## Ge on −1% strained Ga₃InAs₄ with a cation-first interface
VASP (LAK) results
remark: positive if it keeps its carrier in the second material
valence band offset: -0.623 eV
conduction band offset: 0.255 eV

## B19 IrW
DFT-PBE results
net magnetic moment: 0.0 μB/atom